| formula | symmetry | case | theory | remark | result |
|---|---|---|---|---|---|
| the gas-phase dissociative electron attachment e⁻ + TiF(OH) → TiF + OH⁻ | - | - | CCSD(T)//ωB97X-D3(BJ) | not checked against measurements | thermochemical threshold at 0 K 3.67 eV |
| a-InGaZnO (In:Ga:Zn = 2:1:1) | - | In atom (neighbours O at 2.09, 2.14, 2.16, 2.17, 2.25 and 2.30 Å; nearest metal Zn at 2.91 Å; 4.92 Å from the defect) at an O vacancy (charge +1; the missing O was bonded to 2 In and 1 Ga; nearest metals In at 2.0 Å, In at 2.1 Å, Ga at 2.8 Å, Zn at 3.7 Å and Ga at 3.8 Å) | LAK on r2SCAN geometries | not checked against measurements; a learned potential made the glass; the isotropic part lacks core polarization; this form is never the stable one in HSE06 | Fermi contact term for ¹¹⁵In 17.3 MHz; ¹¹⁵In HFCC (smallest-magnitude principal component) 16.3 MHz; ¹¹⁵In A-tensor principal value (middle by absolute value) 16.5 MHz; largest-magnitude principal value of the ¹¹⁵In hyperfine tensor 19.2 MHz |
| beta-Si3N4 | P6_3/m | carbon-germanium pair (C_Si–Ge_Si), charge -2, C1 symmetry, local vibrational mode: the 2nd highest of 2 found about its light atoms, mostly of atoms other than the defect's C, in a phonon gap | PBEsol at r2SCAN's lattice | its lab check passed, but had no case like this; further local modes may be missing; may lie within the host's longitudinal optical band | harmonic vibrational frequency 750 1/cm |
| BHBr_ads on molybdenum (321) | - | - | rev-vdW-DF2 | this method missed its lab check; some starts fell apart, so it may be short-lived | energy of formation from BH3(g), HBr(g) and H2(g) -2.97 eV |
| hexagonal GaN (P63mc) in which Se substitutes for 2.08% of the N (dopant concentration 9.2×10²⁰ cm⁻³) | - | neutral dopants in a periodic supercell, undoped r2SCAN lattice parameters, without SOC | HSE06 on r2SCAN geometries | this method missed its lab check | calculated dopant-induced band-gap change ΔEg between host-derived band edges -0.094 eV |
| Ir(111), with a quarter layer of O in fcc hollows (2×2) | - | C atom (bonded to 2 F, and to Ir of the surface) of intact adsorbed CF2, coverage 0.98 per nm² | r2SCAN on r2SCAN+rVV10 geometries | at best metastable, as a reacted form is lower | C Bader charge (ground state) 1.29 e; Q_Bader of C (final state, incl. core-hole charge) 0.51 e; adsorbate's uptake of Bader electrons in response to core ionisation (overstates the charge transfer) 1.17 |
| hydroxylated monoclinic ZrO2(-111), with 4.5 bridging OH per nm² | - | reaction Ru(PhEt)(Et-chd) → Ru(PhEt)* + Et-chd (Ru(PhEt)(Et-chd) = (1-ethyl-1,4-cyclohexadiene)(ethylbenzene)ruthenium), 1.33 nm² cell | optB88-vdW//r2SCAN+rVV10 | not checked against measurements; a structure isn't fully relaxed | reaction energy with the products still adsorbed, referenced to the separated reactants -0.47 eV; ΔEr for non-interacting reactants going to non-interacting products 0.25 eV; E(separated products) − E(separated reactants), with the surface annealed 0.08 eV; desorption energy of the gaseous by-product 0.72 eV |
| bare bixbyite In2O3(111) | - | reaction MoO2Cl2 → MoO2Cl* + Cl* (dissociative adsorption), 1.78 nm² cell | ωB97M-V//r2SCAN+rVV10 | not checked against measurements | adsorption energy prior to reaction, negative for binding -1.90 eV; reaction energy from separated reactants to product -2.84 eV; reaction energy ΔE, separated reactants → product, at the most favorable site found -3.22 eV |
| orthorhombic Si1 Y1 | Cmcm | silicon self-interstitial | PBEsol + transition-state theory with r2SCAN vibrations | the same calculation in r2SCAN missed its lab check on diffusion in compounds; a lower path may exist | log10 of the defect diffusion coefficient along the c axis in cm²/s at 300 °C -9.7 |
| diamond cubic Si | Fd-3m | chromium on a lattice site, neutral defect with 2 unpaired electrons, concentration 1 × 10²⁰ cm⁻³ | r2SCAN + T-matrix and Boltzmann transport | this method missed its lab check; leaves out scattering by the defect's spin or reorientation | average defect scattering rate of 1 THz phonons from mass contrast alone 0.020 ns⁻¹; average defect scattering rate of 1.5 THz phonons from mass contrast alone 0.11 ns⁻¹; average defect scattering rate of 2 THz phonons from mass contrast alone 0.44 ns⁻¹; average defect scattering rate of 3 THz phonons from mass contrast alone 5.3 ns⁻¹; average defect scattering rate of 4 THz phonons from mass contrast alone 31 ns⁻¹; average defect scattering rate of 6 THz phonons from mass contrast alone 20 ns⁻¹ |
| (101)-oriented α-cristobalite SiO2 with 4.9 single surface silanol groups per square nanometer | - | etch step (*O)3SiCl + HCl(g) → (*O)2SiCl2 + *OH (HCl breaking the Si-O back bond), cell area 1.63 nm² | transition-state theory on r2SCAN+rVV10 | this method missed its lab check on barriers | log10(r/s⁻¹) for barrier crossing per vacant site from the gas at 1 Torr and 25 °C -22.6; log10(r/s⁻¹) for barrier crossing per vacant site from the gas at 1 Torr and 250 °C -12.1; log10(r/s⁻¹) for barrier crossing per vacant site from the gas at 1 Torr and 600 °C -6.3; log10 of the elementary-step rate constant in s⁻¹ from the adsorbed state at T = 25 °C -18.0; log10 of the elementary-step rate constant in s⁻¹ from the adsorbed state at T = 250 °C -5.2; log10 of the elementary-step rate constant in s⁻¹ from the adsorbed state at T = 600 °C 1.6 |
| a free-standing (110) film of 8 cation layers cut from tetragonal (P42/nmc) HfO2 | - | indexed on a 3.6 × 3.6 × 5.2 Å cell, in-plane lattice relaxed, with areas as cut, bare | HSE06 on r2SCAN+rVV10 geometries | this method missed its lab check; the k-mesh can miss a band edge | ionization energy from the bulk VBM averaged over both surfaces 9.11 eV |